Computed values

| Crystal | Functional | Remark | Grain boundary energy [J/m²] |
|---|---|---|---|
| (314) twin interface in beta-tin | RPBE | the same calculation in r2SCAN missed its lab check; a lower structure may exist; may depend on the cell's size; sensitive to the k-points | 0.163 |